Simulation summary

| formula | space group | system | method | result |
|---|---|---|---|---|
| GeSi | I4̄m2 | - | PET-MAD-S 1.6 (machine-learned potential) | incompressibility 77 GPa |
| Li4ZrO4 | Cmcm | - | PBE0@PBE | computed energy gap 6.88 eV |
| tantalum tungsten rhenium sulfide (Ta₂WReS₈) | Pmm2 | (010) biaxial strain, ε = +2% | PBE+D3(BJ) | DOS near E_F (about ±0.4 eV) 0.216 states/eV per atom; strain-induced change in total energy 11.49 meV/atom; mean in-plane normal stress in the tension-positive convention 5.153 GPa |
| CrB (chromium monoboride) | Cmcm | [010] axis strained uniaxially by +1% | GGA-PBEsol | DOS near E_F (about ±0.2 eV) 0.671 states/eV per atom; average band velocity magnitude at E_F 3.387 10⁵ m/s; strain-induced change in total energy 1.360 meV/atom; σ (uniaxial, tension positive) 5.348 GPa |